First-principles data

Formula; Symmetry; Case; Theory; Remark; Result; expt.
cubic PuZn2; Fd-3m, #227; -; LDA+SOC; -; total magnetic moment per atom 1.56 Bohr magnetons per atom; -
monoclinic Au3CuIn; P2_1/c, #14; (001) surface, film thickness 4.2 Å; HSE06 hybrid DFT; -; calculated Eg 0.00 eV; -
AuCu3-type YTl3; Pm-3m, #221; (111) surface, film thickness 8.1 Å; sX-LDA; -; work function φ 3.98 eV; -
monoclinic InAlPSb; Cc, #9; (010) surface, film thickness 12.7 Å; HSE06 hybrid DFT; -; "⟨dNN⟩ 2.487 Å; slab thickness between the outermost nuclei 11.52 Å; minimum distance between any two atoms 2.337 Å"; -
tetragonal BaIrGe; P4/nmm, #129; -; r2SCAN meta-GGA; -; density of states within about 0.4 eV of the Fermi energy 0.539 states/eV per atom; -
rhombohedral RhPt3Al4; R3, #146; neutral rhodium vacancy, relative to the pure elements, supercell of 32 atoms; GGA-PBEsol; -; ΔEf 1.73 eV; -
rhombohedral Al6Ge5; R-3c, #167; arsenic replacing germanium (6-fold site), substitution level 1/30; r2SCAN meta-GGA; -; "cell parameter a 11.46 Å; c-axis length 11.68 Å; ⟨d⟩ from the doped site to its 6 NNs 2.655 Å; volumetric strain based on volume per atom 0.033 %"; -
chalcopyrite CuInS2; -; gadolinium replacing indium, substitution level 1/8; r²SCANh; -; "calculated maximum gap around the Fermi energy 1.199 eV; calculated E_LUMO − E_HOMO 1.199 eV; total spin moment ms of the cell 7 μ_B; largest on-site spin moment 6.826 μ_B"; undoped CuInS2 (chalcopyrite, I-42d): band gap 1.5 eV (298 K)
2H-Ag; -; tantalum substitutional, substitution level 1/36; GGA-PBEsol; -; substitutional energy 1.86 eV; -
tetragonal FrLiHgSe2; I-4m2, #119; (100) surface, film thickness 6.6 Å; HSE03; -; conduction band minimum below the vacuum level 3.24 eV; -
orthorhombic TiCoP; Pnma, #62; (001) surface, film thickness 10.2 Å; DFT-LDA; -; density of states within about 0.2 eV of the Fermi energy 0.805 states/eV per atom; -
orthorhombic SrCuInS3; Cmcm, #63; arsenic replacing sulfur (6-fold site), substitution level 1/18; r²SCAN+D4; doubtful; total spin moment ms of the cell 1 μ_B; -